Computed values

At the HSE06+D3(BJ) level, an ordered LiAgCl1.5Br0.5(11-20) slab [R3m, no. 160] (thickness t = 9.5 Å) shows a calculated band gap of 3.76 eV.